## CuAg23S8Br8 (space group Cm, No. 8)
r²SCANh results
calculated bandgap: 1.52 eV